RbV3Sb5 (space group P6/mmm) was studied in r2SCAN+rVV10, where its mean Bader charge (Rb) equals 0.80 e, its mean Bader charge (V) equals 0.72 e and its mean Bader charge (Sb) equals -0.59 e.
Within DFT (r2SCAN), cubic KY3F10 is found to have a mean Bader charge (K) of 0.92 e, a mean Bader charge (Y) of 2.41 e and a mean Bader charge (F) of -0.82 e.
Ca6Bi2P (space group P2_1/c) was studied in r2SCAN+rVV10, where its mean Bader charge (Bi) equals -2.23 e and its mean Bader charge (P) equals -2.15 e.
Within DFT (r2SCAN), ScZnGa (space group P63mc) is found to have a mean Bader charge (Sc) of 1.50 e, a mean Bader charge (Zn) of -0.60 e and a mean Bader charge (Ga) of -0.90 e.
CuSeF (space group C2/m) was studied in r2SCAN+rVV10, where its mean Bader charge (Cu) equals 0.82 e, its mean Bader charge (Se) equals -0.06 e and its mean Bader charge (F) equals -0.76 e.
NiRh4ZnAl2 (space group P4/mmm) was studied in DFT (r2SCAN), where its mean Bader charge (Ni) equals 0.28 e, its mean Bader charge (Rh) equals -1.19 e, its mean Bader charge (Zn) equals 0.47 e and its mean Bader charge (Al) equals 2.02 e.
Within r2SCAN+rVV10, As4Se2S3 (space group C2/c) is found to have a mean Bader charge (As) of 0.63 e, a mean Bader charge (Se) of -0.35 e and a mean Bader charge (S) of -0.60 e.
Within DFT (r2SCAN), Fr2AgAlF6 (space group Fm-3m) is found to have a mean Bader charge (Fr) of 0.94 e, a mean Bader charge (Ag) of 0.81 e, a mean Bader charge (Al) of 2.63 e and a mean Bader charge (F) of -0.89 e.
Within r2SCAN+rVV10, Rb4CePm3S8 (space group R-3m) is found to have a mean Bader charge (Rb) of 0.80 e, a mean Bader charge (Ce) of 1.88 e, a mean Bader charge (Pm) of 1.96 e and a mean Bader charge (S) of -1.37 e.
Within DFT (r2SCAN), NdCuW2O8 (space group P-1) is found to have a mean Bader charge (Nd) of 2.36 e, a mean Bader charge (Cu) of 0.80 e, a mean Bader charge (W) of 3.08 e and a mean Bader charge (O) of -1.16 e.
Sc6IrO12 (space group R-3) was studied in DFT (r2SCAN), where its mean Bader charge (Sc) equals 2.11 e, its mean Bader charge (Ir) equals 2.34 e and its mean Bader charge (O) equals -1.25 e.
RbAg2Cd2Cl7 (space group I4/mmm) was studied in r2SCAN+rVV10, where its mean Bader charge (Rb) equals 0.90 e, its mean Bader charge (Ag) equals 0.61 e, its mean Bader charge (Cd) equals 1.24 e and its mean Bader charge (Cl) equals -0.66 e.
Gd2USe5 (space group Pnma) was studied in DFT (r2SCAN), where its mean Bader charge (Gd) equals 1.87 e, its mean Bader charge (U) equals 1.98 e and its mean Bader charge (Se) equals -1.15 e.
YSc5Ag4 (space group P4/mmm) was studied in DFT (r2SCAN), where its mean Bader charge (Sc) equals 1.24 e and its mean Bader charge (Ag) equals -1.60 e.
Within DFT (r2SCAN), AuTi3N2 (space group P63/mmc) is found to have a mean Bader charge (Au) of -1.21 e, a mean Bader charge (Ti) of 1.65 e and a mean Bader charge (N) of -1.87 e.
PbHgNpCl6 (space group P-31c) was studied in r2SCAN+rVV10, where its mean Bader charge (Pb) equals 1.36 e, its mean Bader charge (Hg) equals 0.08 e, its mean Bader charge (Np) equals 2.30 e and its mean Bader charge (Cl) equals -0.62 e.
Within DFT (r2SCAN), Sr2Pd12Sb7 (space group P-3) is found to have a mean Bader charge (Sr) of 1.42 e, a mean Bader charge (Pd) of -0.38 e and a mean Bader charge (Sb) of 0.25 e.
Ba3Zr2O6 (space group I4/mmm) was studied in DFT (r2SCAN), where its mean Bader charge (Ba) equals 1.44 e, its mean Bader charge (Zr) equals 2.09 e and its mean Bader charge (O) equals -1.42 e.
Within DFT (r2SCAN), YFeGe2 (space group Pnma) is found to have a mean Bader charge (Y) of 1.65 e, a mean Bader charge (Fe) of 0.15 e and a mean Bader charge (Ge) of -0.90 e.
Nb2Cr (space group I4/mmm) was studied in DFT (r2SCAN), where its mean Bader charge (Nb) equals 0.17 e and its mean Bader charge (Cr) equals -0.35 e.
Zr4TaGa3 (space group I4/mcm) was studied in DFT (r2SCAN), where its mean Bader charge (Zr) equals 1.12 e, its mean Bader charge (Ta) equals 0.14 e and its mean Bader charge (Ga) equals -1.54 e.
Na4CuPu3S8 (space group R-3m) was studied in DFT (r2SCAN), where its mean Bader charge (Na) equals 0.86 e, its mean Bader charge (Cu) equals 0.72 e, its mean Bader charge (Pu) equals 1.90 e and its mean Bader charge (S) equals -1.23 e.
Within r2SCAN+rVV10, CsYMgSe3 (space group Cmcm) is found to have a mean Bader charge (Cs) of 0.81 e, a mean Bader charge (Y) of 1.97 e, a mean Bader charge (Mg) of 1.63 e and a mean Bader charge (Se) of -1.47 e.
Within DFT (r2SCAN), Hf3VZn8 (space group R3m) is found to have a mean Bader charge (Hf) of 1.18 e, a mean Bader charge (V) of 0.63 e and a mean Bader charge (Zn) of -0.52 e.
Co2Pd4As3 (space group Amm2) was studied in DFT (r2SCAN), where its mean Bader charge (Co) equals 0.22 e, its mean Bader charge (Pd) equals -0.05 e and its mean Bader charge (As) equals -0.08 e.
NiGaS2 (space group R3m) was studied in DFT (r2SCAN), where its mean Bader charge (Ni) equals 0.47 e, its mean Bader charge (Ga) equals 1.20 e and its mean Bader charge (S) equals -0.83 e.
Within DFT (r2SCAN), Y6PtSn2 (space group P-62m) is found to have a mean Bader charge (Y) of 1.35 e, a mean Bader charge (Pt) of -3.34 e and a mean Bader charge (Sn) of -2.39 e.
FeNiSb6 (space group C2/m) was studied in DFT (r2SCAN), where its mean Bader charge (Fe) equals -0.11 e, its mean Bader charge (Ni) equals -0.28 e and its mean Bader charge (Sb) equals 0.06 e.
Within DFT (r2SCAN), HfZrMoNi (space group F-43m) is found to have a mean Bader charge (Hf) of 1.19 e, a mean Bader charge (Zr) of 1.27 e, a mean Bader charge (Mo) of -1.29 e and a mean Bader charge (Ni) of -1.16 e.
Tl2PO3 (space group Pbca) was studied in DFT (r2SCAN), where its mean Bader charge (Tl) equals 0.76 e, its mean Bader charge (P) equals 3.02 e and its mean Bader charge (O) equals -1.51 e.
Within DFT (r2SCAN), Sr3Mg2 (space group P4/mbm) is found to have a mean Bader charge (Sr) of 1.02 e and a mean Bader charge (Mg) of -1.54 e.
Within DFT (r2SCAN), Sc2MgZn3 (space group P-3m1) is found to have a mean Bader charge (Sc) of 1.43 e, a mean Bader charge (Mg) of 1.52 e and a mean Bader charge (Zn) of -1.46 e.